First-principles data

Crystal  Symmetry  Theory  Result
TlSbO₃  P-31c  r2SCAN+rVV10  enthalpy of formation -1.43 eV per atom
Ba₂PdAu  Amm2  r²SCAN  net spin moment 0.00 Bohr magnetons per atom
CuGaSe2, doped with 10^18 cm⁻³ P, grown at 575 °C with anion share 0.9 and copper share 1  -  VASP (PBEsol with hybrid band edges)  log10 of the p-type carrier density in 1/cm³ 17.51; acceptor ionisation energy 0.0408 eV; log10 of the compensating charge density in e/cm³ 18.62; dopant supersaturation 0.0476 eV
WS₂:Nb (N_Nb = 10^20.56 cm⁻³, T_growth = 650 °C, anion share = 0.8)  -  VASP (PBEsol with hybrid band edges)  log10 of the p-type carrier density in 1/cm³ 20.56; dopant supersaturation 0.278 eV
Zn₆S₅  I-4m2  r²SCAN  theoretical Eg (direct) 2.18 eV
Si: the Si(001) surface with 6 F added, structure 471c60  -  Ours   (PBEsol)  energy relative to the starting structure -1.66 eV
InAs on +1%-strained In₄PAs₃ (cation first)  -  GGA-PBEsol  magnitude of the barrier strain 0.133 %
−2% strained Si(111) with a mixed 2:1 CH₃/Br termination  -  HSE  EA 3.85 eV
Cu₂ZnHfTe₄  I-42m  r2SCAN+D4  mean atomic volume 28.2 Å3/atom
La₂Tl (1 1 2)  I4/mmm  GGA-PBE  WF 3.25 eV
Gd₅Ru₂P₅  I4/mmm  r²SCAN  enthalpy of formation -1.44 eV per atom
trigonal antimony triiodide (0001)  -  HSE06, with the vacuum from r2SCAN+rVV10  HSE06 depth of the valence band maximum below the vacuum level 6.46 eV; HSE06 electron affinity 3.82 eV